Computed values

According to PET-MAD-S 1.6 (machine-learned potential), HfTi₃Si₈ in C222 ((001)-plane biaxial strain: +2%, cell clamped out of plane) has an elastic strain energy of 11.26 meV atom⁻¹ and a half-trace of the in-plane stress tensor (compression negative) of 5.992 GPa. At the rev-vdW-DF2 level, Ge₃Ga₂Te₆ in R3m shows a cell volume per atom of 27 Å³ per atom. According to MACE-MPA-0 (machine-learned potential), Cs₂Al₂SO₃ in R3̄m (biaxially strained by -0.75% in the (0001) plane) has a cell volume per atom of 21 Å³ per atom. At the PBEsol level, MgCdS₂O₈ in Amm2 shows a cell volume per atom of 12 Å³ per atom. According to PBEsol, K₂Ag₂SeTe in P4mm (remark: without LO-TO splitting) has a highest phonon wavenumber at q = 0 (without LO–TO splitting) of 143 cm^-1. At the PET-OMat-S (machine-learned potential) level, LuRhCo in Imma ((001)-plane biaxial strain: +3%, cell clamped out of plane) shows an elastic strain energy of 24.58 meV atom⁻¹ and a half-trace of the in-plane stress tensor (compression negative) of 7.725 GPa. At the PBEsol level, LiCu₃O₂ in R3̄m shows an E_form of -0.8 eV/atom. At the PBE level, Ti4NbN5 in I4/m (-1.5% biaxial strain in the (001) plane) (remark: doubtful: the k-mesh, or the interpolation on it, may be too coarse) shows a density of states within about 0.2 eV of the Fermi energy of 0.383 states/eV per atom. At the TPSS level, Pb2BiVO6 in P4/mmm (at 6 GPa) (remark: not the ground state) shows a calculated energy gap of 0.0 eV. According to revTPSS, CsSb in P6₃/mmc has a calculated energy gap of 0.0 eV. Measurements on CsSb (P212121) find a band gap of 0.8 eV. According to PBE+D3, SiSb₂ in Pa3̄ has a density of states within about 0.4 eV of the Fermi energy of 0.425 states/eV per atom. At the PBEsol level, Pd₆GeSi₂ in P6̄ (at 6 GPa) shows a cell volume per atom of 14 Å³ per atom. According to SevenNet-0 (machine-learned potential), AuScF₄ in R3̄m has a cell volume per atom of 14 Å³ per atom. At the LDA+U level, Pb₂ZrTiO₆ in P4mm shows a cell volume per atom of 13 Å³ per atom. At the r²SCAN level, Ga₄N₂PAs in I4̄2m ((110)-plane biaxial strain: +3%, cell clamped out of plane) shows a mean nearest-neighbour (NN) spacing of 2.160 Å, a minimum distance from N to its nearest neighbors of 2.081 Å and a longest N–neighbour distance in the first coordination sphere of 2.119 Å. According to PBE, RuRhCo₂ in C2/m (biaxially strained by -1% in the (100) plane) has a lattice parameter along the a axis of 8.544 Å, a b of 2.597 Å, a lattice constant c of 4.515 Å, a ρ_calc of 10.83 g/cm^3, a mean nearest-neighbour (NN) spacing of 2.571 Å and a minimum distance from Rh to its nearest neighbors of 2.587 Å.